Calculated properties

## amorphous In-Ga-Zn oxide (In:Ga:Zn = 3:2:1), O atom (bonded to 1 In and 2 Ga; 3.28 Å from the defect) at interstitial H (charge +1; as a hydroxyl; nearest metals Zn at 2.4 Å, Ga at 2.5 Å, In at 2.6 Å, In at 2.9 Å and Ga at 3.0 Å)
HSE06 on r2SCAN geometries results
remark: such values missed their lab check; a learned potential made the glass
oxygen-17 quadrupolar coupling C_Q: 5.54 MHz

## HfSiO4 in I41/amd, vacancy of O next to a vacancy of Si, charge -3, spin 1/2, about Cs symmetry, nucleus: Hf with 7 O at 1.98 to 2.37 Å, 3.64 Å from the atom with the most spin
PBEsol on HSE06 geometries results
spin density integrated over the atom's Voronoi cell: 0.204 electrons

## gaseous Re(OMe)⁻, sextet, anion of: methoxorhenium
ωB97X-D3(BJ) results
vibrational zero-point energy: 1.076 eV
ω_min (harmonic): 32 1/cm
largest harmonic wavenumber: 2958 1/cm

## gaseous Cu(NEtMe), name: (ethylmethylamido)copper
binary-encounter-Bethe (BEB) theory on Hartree-Fock orbitals with an ωB97M-V threshold results
remark: not checked against measurements; Hartree-Fock's electronic state may differ from DFT's
total electron-impact ionization cross section at 8 eV: 0.263 Å²
total electron-impact ionization cross section at 10 eV: 0.745 Å²
total electron-impact ionization cross section at 12 eV: 1.30 Å²
total electron-impact ionization cross section at 15 eV: 2.48 Å²
total electron-impact ionization cross section at 20 eV: 5.10 Å²
total electron-impact ionization cross section at 30 eV: 9.03 Å²

## bare Au(111), ordered monolayer of the alkyne C20H38 (R-C≡CH → RCC* + ½ H2, R = octadecyl), 5.49 molecules per nm², 2 per cell
rev-vdW-DF2 results
remark: this kind of calculation missed its lab check; such changes were mostly too negative; without the herringbone reconstruction
work function change upon coating: -2.22 eV

## rock salt Al0.67Sc0.33N with compensating vacancies on 4.17% of the cation sites and compensating vacancies on 4.17% of the N sites, stress-free, one quasi-random Al30Sc16N46 cell
r2SCAN results
remark: the same calculation in HSE06 missed its lab check
calculated E_gap (counting any defect levels): 1.85 eV

## single titanium atom on the clean, distorted (100) face of cubic TaN, unreacted with the surface
r2SCAN+rVV10 results
remark: this method missed its lab check; the slab's magnetism may be an artefact; a soft, vacancy-free slab, unlike the real crystal
binding energy relative to the free atom (positive = bound): 3.45 eV

## Ga2O3 in the amorphous state, O atom (neighbours Ga at 1.82 Å (which has 4 O), Ga at 1.90 Å (4 O), Ga at 1.92 Å (5 O); 2.94 Å from the defect) at an O vacancy (charge +1; the missing O was bonded to 3 Ga; nearest metals Ga at 1.7 Å, Ga at 1.7 Å, Ga at 1.8 Å, Ga at 3.7 Å and Ga at 3.7 Å)
LAK on r2SCAN geometries results
remark: a learned potential made the glass; this form is never the stable one in HSE06
integrated s spin density within the atom's PAW sphere: 0.008 electrons
p component of the local spin magnetization in the PAW sphere: 0.071 electrons

## isolated neutral V–Rh diatomic system, lowest electronic state found, classical scattering by the repulsive part of the potential, by centre-of-mass energy
scalar-relativistic LDA results
remark: not checked against measurements
transport cross section at 100 eV: 3.58 Å²
transport cross section at 300 eV: 2.35 Å²
transport cross section at 1000 eV: 1.35 Å²
transport cross section at 3000 eV: 0.702 Å²

## non-crystalline In–Ga–Zn oxide with [In]:[Ga]:[Zn] = 1:1:4, O atom (bonded to 1 In and 3 Zn; 3.04 Å from the defect) at an O vacancy holding one H (charge -1; as H on metal; the missing O was bonded to 4 Zn; nearest metals Zn at 1.1 Å, Zn at 1.6 Å, Zn at 2.2 Å, Zn at 3.2 Å and Zn at 3.3 Å)
r2SCAN results
remark: such values missed their lab check; a learned potential made the glass; metals trap two of the electrons, and in HSE06 such forms are almost never as stable as charge +1; includes a lasting rearrangement of the glass
oxygen-17 quadrupolar coupling C_Q: 2.63 MHz
asymmetry η_Q of the quadrupole coupling tensor: 0.87

## Lu-doped wurtzite AlN with Lu on 8.33% of cation sites, (0001) film at -3% biaxial strain, one quasi-random Al44Lu4N48 cell
PBEsol results
remark: the same calculation in r2SCAN+rVV10 missed its lab check
kt²: 3.6 %

## Rh(110) with one Rh atom 5.2 Å below the surface replaced by As
r2SCAN+rVV10 on rescaled rev-vdW-DF2 geometries results
remark: the same calculation in rev-vdW-DF2 missed its lab check on pure metals
substitution energy of As for Rh (As referenced to gas-phase AsH3 minus 3/2 H2, Rh to solid Rh): -0.85 eV

## Ru2Si in Pnma, no. 62, (110) top surface, current along [1-10], single crystal with fully diffuse surfaces
r2SCAN + a Boltzmann size-effect model results
remark: not checked against measurements; its bulk resistivity comes from a calculation that missed its lab check
resistivity of a 5 nm wide square wire at 295 K: 68.8 μΩ-cm
resistivity of a 10 nm wide square wire at 295 K: 57.2 μΩ-cm
resistivity of a 20 nm wide square wire at 295 K: 51.4 μΩ-cm

## gaseous SiCl3CH2CHCH2, 10 Pa in 100 Pa of N2
unimolecular rate theory on ωB97M-V//PBE0-D3(BJ) results
remark: this method missed its lab check on main-group rates; faster routes may be missing
decadic logarithm of the maximum total rate coefficient for single-step unimolecular decomposition in s⁻¹ at 100 °C: -27.1
decadic logarithm of the maximum total rate coefficient for single-step unimolecular decomposition in s⁻¹ at 200 °C: -17.4
decadic logarithm of the maximum total rate coefficient for single-step unimolecular decomposition in s⁻¹ at 300 °C: -11.0
decadic logarithm of the maximum total rate coefficient for single-step unimolecular decomposition in s⁻¹ at 400 °C: -6.6
temperature at which the upper bound on the total single-step unimolecular decomposition rate constant reaches 0.01 s⁻¹: 545 °C

## h-boron nitride in P6_3/mmc, no. 194, (C_B + H_i) complex, at the measured lattice, charge 0, C3v symmetry, atom: the defect's C, with 1 H and 3 N as neighbours
r2SCAN results
highest local vibrational mode (LVM) frequency with only this atom allowed to move: 1134 1/cm
ν̃_E (intermediate-stiffness axis, all other atoms fixed): 985 1/cm
Einstein wavenumber along the softest principal axis (all other atoms fixed): 984 1/cm

## Cl/RuAl(110) with 16.0 Cl atoms nm⁻² adsorbed on the originally clean surface, reaction 1/2 Cl2(g) → Cl(surface), 1.00 nm² cell
RPBE//r2SCAN+rVV10 results
remark: r2SCAN+rVV10 missed its lab check; a rebuilt layer, which a real surface needn't reach; r2SCAN+rVV10's magnetism here may be an artefact
ΔE_r averaged over coverage from 0 to this value: -1.31 eV
average ΔE of reaction over the coverage range from 12.0 per nm² to the present coverage: -0.84 eV

## aqueous [Ge(C4H3O6)(OH)3]²⁻ ion, trigonal bipyramidal, singlet, ligand bound by 1 alcohol O and 1 carboxyl O, protonated at alcohol O; ligand, in any protonation state: L-tartrate
B3LYP-D4/C-PCM with no outer waters results
distance from the most positive H to its bonded O atom: 0.970 angstrom
zero-point vibrational energy: 318.1 kJ/mol
Ge coordination number: 5

## amorphous SiO2 with a free OH density of 1.4 nm⁻², etch step (*O)3Si(OH) + HF(g) → (*O)3SiF + H2O(g) (HF replacing OH), at the Si that starts bonded to O at 1.62, O at 1.63, O at 1.65 and O at 1.66 Å, whose 1.62 Å bond breaks, 1.45 nm² cell
r2SCAN+rVV10 results
remark: one patch of a glass that a learned potential made; one site of one small amorphous model; the surface is metastable, as it has a lower form
ZPE correction to the activation energy from the adsorbed state: -0.05 eV
zero-point correction to the barrier measured from the separated reactants: 0.03 eV
change in zero-point energy upon adsorption, before reaction: 0.07 eV
ΔZPE of reaction (isolated reactants to isolated products): 0.02 eV

## Pd_2 cluster adsorbed on Mo(110), lowest form found, unreacted with the surface
RPBE results
remark: the same calculation in r2SCAN+rVV10 missed its lab check
energy gain per atom on clustering of isolated adatoms (positive if clustering is favorable): 0.02 eV
energy to remove one atom from the cluster as an isolated adatom: 0.03 eV
binding energy per atom relative to free atoms (positive = bound): 3.78 eV

## β-Si3N4 (0001) surface with NH2 and NH densities of 6.0 and 6.0 nm⁻², respectively, reaction N-H* + GaMe3 → N-GaMe2* + CH4 (first ligand exchange), 1.50 nm² cell
transition-state theory on ωB97M-V//r2SCAN+rVV10 with a CCSD(T) cluster correction results
remark: r2SCAN+rVV10 missed its lab check on barriers
base-10 logarithm of the per-site rate (s⁻¹, per free site) of barrier crossing from the gas at 1 Torr and 200 °C: -5.7
base-10 logarithm of the per-site rate (s⁻¹, per free site) of barrier crossing from the gas at 1 Torr and 300 °C: -4.8
base-10 logarithm of the per-site rate (s⁻¹, per free site) of barrier crossing from the gas at 1 Torr and 400 °C: -4.2
log10[k(100 °C)/s⁻¹], starting from the adsorbed state: -7.2
log10[k(200 °C)/s⁻¹], starting from the adsorbed state: -3.0
log10[k(300 °C)/s⁻¹], starting from the adsorbed state: -0.3

## NH* + O* → OH* + N* on the silicon-terminated (111) surface of CoSi2
rev-vdW-DF2 results
N-H bond length in the transition state (breaking bond): 1.29 angstrom
H-O bond length in the transition state (forming bond): 1.25 angstrom
imaginary frequency of the transition state (magnitude, rigid slab): 1206 1/cm
net atomic Bader charges summed over the adsorbate in the transition state: -2.67 e
zero-point energy correction to the forward activation energy: -0.13 eV

## gaseous MoCl(PMe3), name: chloro(trimethylphosphine)molybdenum
r2SCAN-D4//ωB97X-D3(BJ) results
remark: not checked against measurements
vertical ionization energy: 7.38 eV
adiabatic ionization energy: 6.43 eV
vertical electron affinity: 0.23 eV
electron affinity (adiabatic): 0.26 eV
anion vertical electron detachment energy (VEDE): 0.30 eV

## the aqueous equilibrium [Ga(H2O)6]³⁺ + C5H5N ⇌ [Ga(C5H5N)(H2O)5]³⁺ + H2O, ligand, in any protonation state: pyridine
r2SCAN-D4/SMD//B3LYP-D4 with 12 explicit outer waters results
remark: the same calculation in ωB97M-V/SMD missed its lab check; the method's mean absolute error on like measurements is 1.9 log units
lg K for complex formation at 25 °C: 3.6

## aqueous cleavage of the Ga-O bond of Ga(OH)2(H2O)-OZn(OH)(H2O)2 (a cluster model of an oxide of In, Ga, Zn or Sn, such as IGZO or ITO) by oxalic acid, 3 further explicit waters, etchant at 1 mol/L, a path on which the metal first binds the new group
ωB97M-V/SMD//B3LYP-D4 results
remark: this method missed its lab check; no saddle was found, so a constrained structure stands in for it; includes the metal's uptake of water; the metal may hold too few waters; forms with a further bridge, which can be much lower, were left out
relative electronic energy of TS2 (Ga–O bond forming, separated reactants = 0): -107.3 kJ/mol
ΔE_el(separated reactants → TS4, Ga–O scission): -103.0 kJ/mol